r2SCAN gives BiNb3S6 in P6322 (temperature: 300) a fractional four-phonon contribution to the inverse lifetime of heat-carrying phonons at room temperature from Boltzmann transport theory at the r2SCAN level of 4.6 % and a phonon MFP at 50% of cumulative κ_L at room temperature from the Boltzmann transport equation with r2SCAN of 25.8 nm.
r2SCAN predicts that TlIn(PO4)F in Pna21 (temperature: 300) has a fractional four-phonon contribution to the inverse lifetime of heat-carrying phonons at room temperature from Boltzmann transport theory at the r2SCAN level of 21.4 % and a phonon MFP at 50% of cumulative κ_L at room temperature from the Boltzmann transport equation with r2SCAN of 0.7 nm.
r2SCAN gives Se₆Ta₂VW in #182 (temperature: 300) a fractional four-phonon contribution to the inverse lifetime of heat-carrying phonons at room temperature from Boltzmann transport theory at the r2SCAN level of 2.4 % and a phonon MFP at 50% of cumulative κ_L at room temperature from the Boltzmann transport equation with r2SCAN of 76.3 nm.
r2SCAN+rVV10 predicts that CoGeO₆Tb₂ in #14 (temperature: 300) has a fractional four-phonon contribution to the inverse lifetime of heat-carrying phonons at room temperature from Boltzmann transport theory at the r2SCAN level of 5.0 % and a phonon MFP at 50% of cumulative κ_L at room temperature from the Boltzmann transport equation with r2SCAN of 60.0 nm.
r2SCAN+rVV10 gives VSi2N4 in P63/mmc (temperature: 300) a fractional four-phonon contribution to the inverse lifetime of heat-carrying phonons at room temperature from Boltzmann transport theory at the r2SCAN level of 1.3 % and a phonon MFP at 50% of cumulative κ_L at room temperature from the Boltzmann transport equation with r2SCAN of 105.9 nm.
r2SCAN+rVV10 predicts that Be₇HgTe₁₀Zn₂ in #115 (temperature: 300) has a fractional four-phonon contribution to the inverse lifetime of heat-carrying phonons at room temperature from Boltzmann transport theory at the r2SCAN level of 13.0 % and a phonon MFP at 50% of cumulative κ_L at room temperature from the Boltzmann transport equation with r2SCAN of 42.2 nm.
r2SCAN+rVV10 gives MnO₈Tb₂V in #119 (temperature: 300) a fractional four-phonon contribution to the inverse lifetime of heat-carrying phonons at room temperature from Boltzmann transport theory at the r2SCAN level of 8.0 % and a phonon MFP at 50% of cumulative κ_L at room temperature from the Boltzmann transport equation with r2SCAN of 43.5 nm.
r2SCAN predicts that 2H-CuO₂Sc in #194 (temperature: 300) has a fractional four-phonon contribution to the inverse lifetime of heat-carrying phonons at room temperature from Boltzmann transport theory at the r2SCAN level of 11.7 % and a phonon MFP at 50% of cumulative κ_L at room temperature from the Boltzmann transport equation with r2SCAN of 107.2 nm.